Formula, Case, Functional, Remark, "Pt 4f7/2 binding energy (referenced to the Fermi level, calibrated to one measured line) [eV]", ΔEB(Pt 4f7/2) relative to the substrate line [eV]
adsorbate-free Pt(111), "surface Pt atom (bonded to 9 Pt, and to Cl of the adsorbate; level with the adsorbate-free surface's top heavy atom; one of 3 alike) beside reacted Si2Cl6 (split into Cl3Si (on Pt), Cl2Si (on Pt) and Cl (on Pt)), coverage 0.94 × 10¹⁴ cm⁻²", PBEsol ΔSCF on r2SCAN+rVV10 geometries, "its lab check passed, but had no case like this; other products may be lower", 70.96, -0.10